{"formula": "InNi2La", "sg": "R-3m", "xc": "RPA@r²SCAN", "structural energy difference relative to the Pmma form [meV atom⁻¹]": 68.37}
{"formula": "Zr8V", "sg": "I4/mmm", "xc": "GGA-PBEsol", "remark": "not the ground state; doubtful", "density of states N(E) averaged over approximately E_F ± 0.2 eV [states/eV per atom]": 1.554}
{"formula": "TiAlCo2", "sg": "P4/mmm", "xc": "SevenNet-l3i5 (machine-learned potential)", "average volume per atom [Å3/atom]": 12.2}
{"formula": "hexagonal Fe3Ge", "case": "uniaxially strained by +2.4% along [0001], zero transverse strain", "xc": "PBEsol+DMFT", "highest long-lived on-site d-electron moment in the paramagnetic (PM) phase [μ_B]": 1.476, "maximum short-time (τ = 0) d-shell moment [μ_B]": 2.185, "quasiparticle mass renormalisation": 3.695}
{"formula": "CdAgSeF", "sg": "P4/nmm", "xc": "SCAN", "calculated energy gap [eV]": 0.00}
{"formula": "B2 AlIr", "case": "[001] axis strained uniaxially by -0.75%", "xc": "HSE", "strain-induced change in total energy [meV atom⁻¹]": 0.487, "σ (uniaxial, tension positive) [GPa]": -2.151}
{"formula": "Sc6Zn7", "sg": "R-3m", "xc": "GGA-PBEsol", "density of states N(E) averaged over approximately E_F ± 0.4 eV [states/eV per atom]": 1.076, "arithmetic mean of the Voigt and Reuss shear moduli [GPa]": 33.59, "modulus of elasticity (Hill average) [GPa]": 88.35, "C11 [GPa]": 122.4, "C12 [GPa]": 55.60, "C13 [GPa]": 60.15}
{"formula": "AlBiS", "sg": "Pnma", "xc": "r²SCAN", "formation energy [eV/atom]": -0.63}
{"formula": "SnCoRu2", "sg": "F-43m", "case": "constrained to the Fe2CoSn lattice", "xc": "GGA-PBEsol", "mean nearest-neighbor separation [Å]": 2.552, "mean bond length between the Ru site and its 8 nearest neighbours [Å]": 2.552}
{"formula": "ZrTiCN", "sg": "R3m", "case": "uniaxially strained by -2.4% along [1-100], zero transverse strain", "xc": "r²SCAN", "mean nearest-neighbor separation [Å]": 2.176, "d_min(C–first shell) [Å]": 2.142, "longest center-to-vertex distance in the C coordination polyhedron [Å]": 2.276}
{"formula": "RbCoF3", "sg": "P4/mmm", "xc": "r²SCAN", "average volume per atom [Å3/atom]": 13.7}
{"formula": "C6H14Cl2N2O2Zn", "sg": "P-1", "case": "at 3 GPa", "xc": "rVV10", "ρ_calc [g/cm³]": 1.925, "mean nearest-neighbor separation [Å]": 1.223, "d_min(Zn–first shell) [Å]": 2.041, "longest center-to-vertex distance in the Zn coordination polyhedron [Å]": 2.247, "ΔV/V_0 [%]": -13.43}
{"formula": "MoWS4", "case": "two-dimensional (2D) nanosheet", "xc": "MACE-MPA-0 (machine-learned potential)", "formation energy [eV/atom]": -0.86}
{"formula": "Sn4CaSrO10", "sg": "P1", "xc": "HSE", "calculated E_g (direct) [eV]": 3.517}
{"formula": "AlNaS2", "sg": "I-42d", "xc": "RPA@r²SCAN", "formation energy [eV/atom]": -1.57}
{"formula": "Ni7PtCoPd3", "sg": "Pmm2", "xc": "PET-OMat-S (machine-learned potential)", "lowest ω_opt(Γ) (< 0 if imaginary) [cm^-1]": 81.32}
{"formula": "TiPdPb", "sg": "F-43m", "xc": "HSE", "average volume per atom [Å3/atom]": 20.3}
{"formula": "PtFe2CoNi", "sg": "P4mm", "xc": "PET-OMat-S (machine-learned potential)", "formation energy [eV/atom]": -0.06}
{"formula": "AlPO4", "sg": "P6422", "case": "-1% biaxial strain in the (0001) plane", "xc": "r²SCAN", "strain-induced change in total energy [meV atom⁻¹]": 1.205, "avg. in-plane stress (+ = tension) [GPa]": -1.231}
{"formula": "Ni3PdTi2HfP4", "sg": "Pm", "case": "at 8 GPa", "xc": "SCAN", "density of states N(E) averaged over approximately E_F ± 0.4 eV [states/eV per atom]": 0.318}
{"formula": "ThNa2Sb2", "sg": "P-3m1", "case": "[1-100], [11-20] shear strain component = +1.5%", "xc": "SOGGA11", "calculated energy gap [eV]": 0.79}
{"formula": "C4H3BrN2", "sg": "P21/c", "case": "at 1 GPa", "xc": "r²SCAN+D3(BJ)", "electron band mass [m_e]": 5.11}
{"formula": "Ga2In2AsSb3", "sg": "P3m1", "xc": "HSE12s", "average volume per atom [Å3/atom]": 30.5}
{"formula": "SiO2", "sg": "Ama2", "case": "at 4 GPa", "expt.": "SiO2 (amorphous, fused silica) at ambient pressure: density 2.21 g/cm³ (298 K)", "xc": "HSE", "lattice constant a [Å]": 8.091, "lattice parameter b [Å]": 8.560, "c-axis lattice parameter [Å]": 4.757, "ρ_calc [g/cm³]": 2.423, "mean nearest-neighbor separation [Å]": 1.606, "d_min(O–first shell) [Å]": 1.605}